r²SCAN+rVV10 predicts that the reaction N-H* + SiH2Cl2 → N-SiH2Cl* + HCl (first ligand exchange) on Si(100)-(2×1) with NH₂-Si-Si-H dimers, all oriented the same way along the row (1.18 nm² supercell) has a zero-point vibrational contribution to ΔE_ads in the pre-reaction state of 0.04 eV.

r²SCAN on HSE06 geometries gives sulfur on the arsenic site neighboring a hydrogen interstitial (S_{As}–Hᵢ) in ZB GaAs (charge +1, spin 1/2, about C3v symmetry, nucleus: As with 4 Ga at 2.42 to 2.45 Å, 4.57 Å from the atom with the most spin, mean of 3 alike) (remark: this charge is never the stable one; the isotropic part lacks core polarization; in a test radical the isotropic part was over 25% off the all-electron value) a ⁷⁵As isotropic hyperfine coupling constant a_iso of 30.4 MHz and a ⁷⁵As anisotropic hyperfine constant b (A∥ = a + 2b) of 14.6 MHz.

DFT-r2SCAN gives a Ti atom (bonded to 5 N at 2.01 to 2.16 Å and 1 F at 2.21 Å; bonded to the added F; in the electrode's outer plane) at F on O's site (2.0 Å into the amorphous SiO2 from the electrode's outer plane) in a stack of amorphous SiO₂ sandwiched between TiN(001) electrodes with 1.7 additional O atoms/nm² (remark: one small model of the interface) a Bader atomic charge QB(Ti) in the electronic ground state of 1.93 e.

rev-vdW-DF2 gives the splitting of surface-bound CH₃OH into surface-bound CH₃O and H on the rhodium (111) surface already carrying 1.9 ethylcyclopentadienyl ligands per square nanometer (supercell area of 1.57 nm²) an O-H separation at the saddle point for the dissociating bond of 1.52 Å, a modulus of the imaginary harmonic frequency of the transition structure on a rigid slab of 503 1/cm, a Bader charge on the adsorbate in the transition state (net) of -0.33 e and a ZPE difference between transition state and initial state of -0.19 eV.

r²SCAN+rVV10 gives monoclinic Hf₀.₅Zr₀.₅O₂, space group P21/c, doped with europium (12.5% of cation sites) and containing 3.12% compensating oxygen vacancies (zero pressure, one Hf₁₄Zr₁₄Eu₄O₆₂ SQS) an ECN(O) of 3.3 and a mean O bond length of 2.143 Å.

DFT-HSE06 gives boron on the aluminum site neighboring a native nitrogen interstitial (B_{Al}–Nᵢ) in 2H-AlN (charge +1, spin 1, about Cs symmetry, nucleus: N with 1 N at 1.27 Å and 2 Al at 1.89 Å, part of the defect, 1.27 Å from the atom with the most spin) (remark: the ground state is unsure) a ¹⁴N Fermi contact hyperfine constant of 9.27 MHz, a dipolar hyperfine coupling T of ¹⁴N (A∥ = A_iso + 2T) of 11.8 MHz, a ¹⁴N nuclear quadrupole coupling constant of -1.90 MHz, an EFG asymmetry parameter η of 0.44, a ∫(ρ↑ − ρ↓) dV over the atom's Voronoi cell of 0.745 electrons and a s contribution to the site's PAW-sphere spin magnetisation of 0.016 electrons.

PBEsol ΔSCF on r²SCAN+rVV10 geometries predicts that a Cl atom (in Cl3Zr; bonded to Zr) of the adsorbed product of the step ZrCl4 → ZrCl3* + Cl* on clean (1̄11) face of HfO₂ in the monoclinic phase (0.76 nm⁻² coverage) (remark: its lab check passed, but had no case like this; the product may have lower forms) has a Cl 2p3/2 core-level binding energy (CLBE, from the surface's pre-adsorption vacuum level, aligned to one measured peak) of 203.96 eV.

LAK on r²SCAN geometries gives an O atom (bonded to 3 Ga; 3.12 Å from the defect) at an O vacancy holding two H (charge +2; as one H on metal and a hydroxyl; the missing O was bonded to 3 Ga; nearest metals Ga at 1.8 Å, Ga at 1.8 Å, Ga at 2.3 Å, Ga at 2.9 Å and Ga at 3.3 Å) in non-crystalline Ga₂O₃ (remark: such values missed their lab check; a learned potential made the glass) an electric quadrupole coupling constant C_Q of the O-17 nucleus of 5.44 MHz.

r²SCAN on r²SCAN+rVV10 geometries gives reacted CO (turned into CH2NO (with NH2 from the slab, on Ga)) on GaN(101̄0) with coadsorbed NH₂ and H, one on each first-layer Ga and N atom, respectively (1.01 nm⁻² coverage) (remark: other products may be lower) an E_vac(with adsorbate) − E_vac(without adsorbate) of 0.21 eV.

DFT-r2SCAN gives Mn replacing Sc at the coincidence-site interface joining the (111) face of Al₃Sc to the Si-terminated (111) face of 3C-SiC (lowest-energy site, one solute atom per 1.16 nm², 4:13 surface unit cell match, twist angle 13.9°, SiC strain 4.1% and 4.1%) (remark: an idealized interface, with no sites tried inside the SiC) a nearest Si neighbour distance from the Mn solute of 2.58 Å, a nearest Al neighbour distance from the Mn solute of 2.66 Å, a Bader charge of the manganese solute of -0.31 e, an on-site moment of the Mn solute by Hirshfeld population analysis of 2.93 μ_B and a Voronoi atomic volume of segregated Mn of 15.3 Å^3.

r²SCAN-D4/SMD//B3LYP-D4 predicts that the reaction of H₂O with SiF₂(OH)(GeH₃) in water to give SiF₂(OH)₂ and GeH₄ (undissociated species, c = 1 mol/L, pure H2O as implicit solvent only) (remark: checked against only a few measurements) has a free-energy change ΔG from reactants to products at 25 °C of -109.6 kJ/mol.

rev-vdW-DF2 gives the NH₂* → NH* + H* step on an Ru(101̄5) surface pre-dosed with 8.9 NH per nm² (supercell area of 1.35 nm²) a N-H separation at the saddle point for the dissociating bond of 1.46 Å, a modulus of the imaginary harmonic frequency of the transition structure on a rigid slab of 1489 1/cm, a Bader charge on the adsorbate in the transition state (net) of -0.54 e and a ZPE difference between transition state and initial state of -0.28 eV.

r²SCAN on PBEsol geometries predicts that randomly distributed substitutional Zn on Al sites in cubic Al₃Sc (Pm3̄m) (5.8 defects per 100 lattice sites, i.e. 8% of the Al sublattice) has an approximate relative contribution of scandium to the PDOS at EF of 71 %, an approximate relative contribution of aluminum to the PDOS at EF of 24 % and an approximate relative contribution of zinc to the PDOS at EF of 5 %.

LDA on r²SCAN+rVV10 geometries predicts that a self-supporting (101)-cut sheet of tetragonal anatase (I41/amd) TiO₂ made up of 4 layers of cations (2×1 supercell, on each face 1 × (3 O → 2 N) per 39 Å²) (remark: not checked against measurements) has a surface energy per unit area (mean of both faces, relative to the crystal and free NH3 and H2O at 0 K) of 2.85 J m-2, an oxygen-to-nitrogen exchange reaction energy of the bare film with NH₃, evolving H₂O, per 3 O replaced by 2 N (negative when favoured) of 4.992 eV and a magnitude of the vacuum-level step across the film of 0.00 eV.

RPBE on r²SCAN geometries predicts that K on Si's site in RhSi (Pnma) (remark: not checked against measurements) has a solution energy of K relative to bulk K and bulk Si of 5.68 eV.

RPBE//rev-vdW-DF2 gives H transfer from adsorbed H₂O₂ to adsorbed acac, giving Hacac* + OOH*, on Co(0001) (Hacac: acetylacetone (enol), acac: acetylacetonate) (remark: only an estimate, as no saddle converged; a reactant or product has no intact minimum; further bonds break past the saddle) a reaction barrier referenced to the separately adsorbed reactants of 1.16 eV.

rev-vdW-DF2 gives a bilayer of GaSe-type Ga2SSe (Se-Ga-Ga-S from the bottom) on GaSe in AbbA CaaC stacking (sites lettered from the bottom, anions in capitals, strained to a common lattice) (remark: not checked against measurements) a potential step (top vacuum minus bottom vacuum) of -241.0 mV, a rigid-layer shear mode frequency of 13.5 1/cm and a layer-breathing phonon frequency with the layers treated as rigid of 25.7 1/cm.

harmonic transition-state theory on rev-vdW-DF2 gives the reaction MoCp2* + O* → Mo(Cp)* + cyclo[CH(O)CHCHCHCH]* on Mo(111) (remark: this method missed its lab check on barriers; an adsorbate's ring lies on the surface, and has nearly left its metal; only an estimate, as no saddle converged) a base-10 logarithm of the per-site forward rate constant in s⁻¹ at 200 °C and unit coverages of -10.0, a base-10 logarithm of the per-site forward rate constant in s⁻¹ at 300 °C and unit coverages of -6.0 and a base-10 logarithm of the per-site forward rate constant in s⁻¹ at 400 °C and unit coverages of -3.2.

DFT-HSE06 gives fluorine on the oxygen site neighboring titanium on the zirconium site (FO–TiZr) in monoclinic ZrO₂ (P2₁/c) (charge 0, spin 1/2, on the O site with 3 Zr at a mean 2.09 Å, about C1 symmetry, nucleus: Zr with 7 O at 2.07 to 2.26 Å, 3.41 Å from the atom with the most spin) a ∫(ρ↑ − ρ↓) dV over the atom's Voronoi cell of 0.003 electrons, a s contribution to the site's PAW-sphere spin magnetisation of 0.001 electrons and an atomic d spin population ρd (PAW sphere) of 0.002 electrons.

DFT-r2SCAN predicts that a boron interstitial (Bᵢ) in orthorhombic Ni₂Si (Pnma) (lowest-energy site, B coordinated by 5 Ni and 3 Si) (remark: rough, from a coarse k-mesh) has a relaxation volume ΔV_rel of 9.2 Å^3.

r²SCAN ΔSCF on r²SCAN+rVV10 geometries predicts that an Al atom (in CH3Al; bonded to C, and to 4 W of the surface) of the adsorbed product of the step AlMe2* → AlMe* + Me* (earlier: AlMe3 monomer dissociates at its bond to Me) on adsorbate-free W (110) facet (0.88 nm⁻² coverage) (remark: not checked against measurements; the product may have lower forms) has a core-level Al 2p3/2 binding-energy shift (relative to Al bonded to 3 C in gaseous AlMe3, after adding the adsorbate-free surface's work function) of -2.62 eV, an initial-state part of the Al 2p3/2 shift (relative to Al bonded to 3 C in gaseous AlMe3, after adding the adsorbate-free surface's work function) of 1.08 eV and a final-state (screening) part of the Al 2p3/2 shift (relative to Al bonded to 3 C in gaseous AlMe3, after adding the adsorbate-free surface's work function) of -3.70 eV.

harmonic transition-state theory on rev-vdW-DF2 predicts that CO₂* ⟶ CO* + O* on a 11.2 nm⁻² CO-precovered, Al-terminated RuAl(100) surface (supercell area of 1.07 nm²) (remark: this method missed its lab check on clean surfaces' barriers; an adsorbed state may be short-lived; the layer rearranges into a higher form than its reference, and a lower one may exist) has a log10(kf/s⁻¹) at 200 °C of 1.2, a log10(kf/s⁻¹) at 300 °C of 2.8 and a log10(kf/s⁻¹) at 400 °C of 4.0.

ωB97M-V with measured sublimation enthalpies and rev-vdW-DF2's formation energy of the solid predicts that the reaction of gaseous MoCl₄ with 10/3 equivalents of gaseous SiH₃N(CH₃)₂ to give solid MoSi₂, 4/3 SiCl₃N(CH₃)₂(g), 2 CH₃NCH₂(g) and 6 H₂(g) (remark: this method missed its lab check) has a change in enthalpy on reaction, ΔH, at 298 K of -3.15 eV.

r²SCAN+rVV10 gives wurtzite GaN with In on 8.33% of the cation sites ((0001) film at -3% biaxial strain, one quasi-random Ga44In4N48 cell, uniform polarization reversal through the layered hexagonal structure) a V/N_cation at the transition state of 24.61 Å^3, a transition-state c/a ratio of 1.888 and a computed E_gap (at the transition state) of 1.72 eV.